Hf$_4$Zr$_5$ (space group I4/mmm) by r²SCAN -> volume 23.0 Å³ per atom
ScZr8 (space group P6/mmm) by r²SCAN -> volume 23.1 Å³ per atom
Ba$_2$ScZrO$_6$ (space group Fm$\bar{3}$m) by r²SCAN -> volume 14.8 Å³ per atom
SrRhAsO$_6$ (space group P312) by r²SCAN -> volume 13.2 Å³ per atom